First-principles data

compound & symmetry & method & remark & energy of mixing from MgPbSSe and MgPbTeSe in the C2/m structure [meV/atom] \\
\hline
Mg$_{4}$Pb$_{4}$TeS$_{3}$Se$_{4}$ & P1 & r2SCANh & doubtful: it includes the strain energy of another functional's geometry & 10.47 \\